Simulation summary

| formula | case | functional | q_B(reacting Ru, TS) from Bader charge analysis [e] | q_B(reacting C, TS) from Bader charge analysis [e] | q_B(reacting H, TS) from Bader charge analysis [e] |
|---|---|---|---|---|---|
| bare Ru(0001) | reaction HfCp(NMe2)3 → C11H22HfN3* + H* (by C-H scission; HfCp(NMe2)3 = (cyclopentadienyl)tris(dimethylamido)hafnium) at a full inhibitor layer of benzenethiol (bound by PhSH → C6H5* + S* + ½ H2; 1.9 per nm²), less one molecule per cell,, 1.57 nm² cell | r2SCAN+rVV10 | 0.07 | -0.32 | -0.01 |